Simulation summary

With r2SCAN+rVV10, we obtain for the reaction Si-O + H2O → Si-OH + H-O of one molecule with one Si-O bond in SiO<sub>2</sub> (amorphous, low density) (at the bond site of the lowest-energy saddle point identified) (remark: barely checked against measurements; the glass is a bond-switching model; probably about 0.2 eV too low, to judge by coupled cluster on molecules) an E<sub>act</sub> with respect to the molecule's most favorable state next to the bond of 0.95 eV. Calculations on the reaction SiCl2(g) + H* → SiHCl2* (insertion in a surface bond) at a surface Si atom on (2×1) phase of H-covered Si(001) (A = 2.36 nm² per surface cell) with r2SCAN+rVV10 (remark: not checked against measurements) yield an activation energy from the adsorbed state of 0.56 eV, a ΔE‡ measured from the infinitely separated reactants of -0.07 eV, a reverse barrier height E<sub>b</sub>,rev of 1.96 eV and a ΔE‡_overall, largest rise from any state to a subsequent one of 0.56 eV.